First-principles data

| compound | space group | functional | ΔH_f [eV per atom] |
|---|---|---|---|
| P1 Ta1 | P-6m2 | RPA@r2SCAN | -1.01 |